* AgGa(SeO3)2 in Pnma: r2SCAN hole mass (along b) 2.4 m_e, hole mass (along a) 27 m_e, hole mass (along c) 36 m_e
* Ag3GeP7 in #11: r2SCAN shifted to the HSE06 gap refractive index at long wavelengths 3.71, electronic permittivity 13.7, refractive index at 589 nm 4.74, birefringence at long wavelengths 0.187, birefringence at 589 nm 0.783, onset of direct absorption at 1 per μm 1.40 eV
* C28H20N2O4 in #2: r2SCAN+rVV10 shifted to the HSE06 gap refractive index at long wavelengths 1.88, electronic permittivity 3.52, refractive index at 589 nm 1.99, birefringence at long wavelengths 0.364, birefringence at 589 nm 0.539, Abbe number 7.9
* BaGa intermetallic in #166: r2SCAN+rVV10 colour CIELAB (L*) 73, colour CIELAB (a*) 4, colour CIELAB (b*) 3, colour CIELAB (C*) 4